H2 O3 P1 Tl1 (#33), conduction-band electrons; r²SCAN+SOC; S (900 K, doping 1e+18 cm⁻³) -621 μV K⁻¹; S (900 K, doping 1e+19 cm⁻³) -424 μV K⁻¹; S (900 K, doping 1e+20 cm⁻³) -232 μV K⁻¹; S (900 K, doping 1e+21 cm⁻³) -77 μV K⁻¹
Ge1 N4 Sn1 Zn2 (#82), conduction-band electrons; HSE06+SOC; S (900 K, doping 1e+18 cm⁻³) -411 μV K⁻¹; S (900 K, doping 1e+19 cm⁻³) -221 μV K⁻¹; S (900 K, doping 1e+20 cm⁻³) -79 μV K⁻¹
Al1 Mg1 Y1 (#189), conduction-band electrons; r²SCAN+SOC (remark: The undoped crystal's own electrons and holes change the coefficient by 10 μV/K or more up to 10²¹ per cm³ at 300 K, up to 10²¹ at 600 K and up to 10²¹ at 900 K, and the second set's often at heavier doping and lower temperature too. Those values hang on the overlap, and on giving electrons and holes the same relaxation time. r2SCAN can close a real gap. HSE06 gives these bands no gap); S (900 K, doping 1e+18 cm⁻³) -24 μV K⁻¹; S (900 K, doping 1e+19 cm⁻³) -25 μV K⁻¹; S (900 K, doping 1e+20 cm⁻³) -28 μV K⁻¹; S (900 K, doping 1e+21 cm⁻³) -44 μV K⁻¹
Hg1 Mg2 Se4 Zn1 (#121), conduction-band electrons; r²SCAN+SOC; S (900 K, doping 1e+18 cm⁻³) -407 μV K⁻¹; S (900 K, doping 1e+19 cm⁻³) -218 μV K⁻¹; S (900 K, doping 1e+20 cm⁻³) -81 μV K⁻¹